Simulation summary

[r2SCAN meta-GGA] Si [Fd-3m], interstitial Ag at the 30° Shockley partial, Burgers vector 1/6⟨112⟩, line along ⟨110⟩, glide plane (111), core structure: glide set, with its core atoms paired along the line, one defect per 15.4 Å of line (remark: this method missed its lab check): binding energy to the dislocation (positive = attractive) at a Fermi level 0.14 eV above the VBM = 1.33 eV, binding energy to the dislocation (positive = attractive) at a Fermi level 0.73 eV above the VBM = 1.45 eV